formula & space group & system & theory & result \\
\hline
AlCu₂FeS₄ & I4̄2m, #121 & - & DFT (r2SCAN) & volume 18 Å³/atom \\
Ca₂FeO₄ & Cmce, #64 & - & DFT (r2SCAN) & mean voltage with Li down to 1.5 V 1.97 V; capacity for Li down to 1.5 V 335 mAh/g; change of volume with Li down to 1.5 V 32 %; share of the capacity that fully reducing Fe could supply 100 % \\
AlNaO₈Se₂ & C2/m, #12 & (101̄) slab & DFT (r2SCAN) & surface energy 0.5 J/m2 \\
TiAg2 & P-3m1 & - & r2SCAN+D4 & volume 17 Å³/atom \\